Calculations on a (110) slab of EuBr₂ in Pa-3 with r²SCAN+rVV10 yield a γ_surf of 0.38 J/m2.
With r²SCAN+rVV10, we obtain for NaHg₂InTe₄ in I-42m a density of 6.03 g/cm³, a ΔE vs. competing phases of 34 meV atom⁻¹ and a cohesive energy per atom of 2.30 eV per atom.
Calculations on Na2LiBa4AgTe4F4 in P222 with HSE06 yield a calculated band-gap energy of 3.27 eV.
With r²SCAN+rVV10, we obtain for CsAl₂Ti₄N₃ in P-3 (spin-restricted) a calculated band-gap energy of 0.00 eV.
Calculations on AuInO₂ in P6₃/mmc with r2SCAN yield a shear modulus μ of 36 GPa and a Young's modulus of 100 GPa.
Calculations on TlCa5Co2(SeO3)8 in C2 with r²SCAN+U yield a cell volume per atom of 16.2 Å³/atom.
With HSE06, we obtain for Cu₂InBS₄ in I-4 a net magnetization of 0.00 μB/atom.
With HSEsol, we obtain for LiAs3O8 in P21/c a calculated band-gap energy of 3.26 eV.
With r2SCAN, we obtain for FeCoPt in Imm2 a density of 13.22 g/cm³, a ΔE vs. competing phases of 65 meV atom⁻¹, a cohesive energy per atom of 5.23 eV per atom and a density of states at the Fermi level of 0.45 per eV per atom.
Calculations on La₃SbO₇ in Cmcm with HSE06 yield a calculated band-gap energy of 4.62 eV.
Calculations on a (201) slab of Pt₅Zn₂Ge in Pbam with RPBE yield a H adsorption energy (RPBE) of -0.42 eV, a S adsorption energy (RPBE) of -1.12 eV and a DFT-RPBE ΔΔE_ads(H − S) of 0.71 eV.
Calculations on RbW₅ReAsTe₇ in P1 with r2SCAN yield a net magnetization of 0.00 μB/atom.
Calculations on TiRu₃O₈ in Immm with r2SCAN yield a heat of formation of -1.68 eV per atom.
With r2SCAN, we obtain for Sc₂Zr₃PbB₈Bi in P3m1 a net magnetization of 0.00 μB/atom.
Calculations on Si₃O₄ in C2 with r2SCAN yield a density of 2.61 g/cm³, a ΔE vs. competing phases of 216 meV atom⁻¹ and a cohesive energy per atom of 5.97 eV per atom.
With r2SCAN, we obtain for BaPd₂Sn in P6₃/mmc a ΔE vs. competing phases of 25 meV atom⁻¹ and a density of states at the Fermi level of 0.58 per eV per atom.
Calculations on Rb₂AsSe₂ in P2₁/c with HSE06+D3 yield a calculated band-gap energy of 2.65 eV.
With r2SCAN, we obtain for a (100) slab of ZnSnN₂ in P-4m2 (remark: may be polar) a γ_surf of 1.95 J/m2.
With r²SCAN+U, we obtain for Mg₂HfV₂O₆ in Pnma a heat of formation of -2.88 eV per atom.
Calculations on CuTa₁₆Mo₇O₄₈ in C2/m with r²SCAN+U yield a density of 8.53 g/cm³ and a ΔE vs. competing phases of 149 meV atom⁻¹.
Calculations on EuGe15SiTe31 in P1 with HSE06 yield a calculated band-gap energy of 0.75 eV.
With r2SCAN, we obtain for a (120) slab of TlMg₇RhSn₁₅O₄₀ in P1 (remark: may be polar) a γ_surf of 0.93 J/m2.
With r2SCAN, we obtain for Ta₆B₄C₅ in P-3m1 a net magnetization of 0.00 μB/atom.
Calculations on Ag6SiO4(SO4) in I41/amd with r2SCAN yield a shear modulus μ of 23 GPa and a Young's modulus of 64 GPa.